Calculated properties

| Compound | Space group | Case | Method | Distance of the arsenic atom from its nominal lattice position [Å] |
|---|---|---|---|---|
| indium gallium zinc oxide (ZnInGaO4) | R3m, no. 160 | As substituting for In (As_In), ordered model, q = +2 | r2SCAN | 0.02 |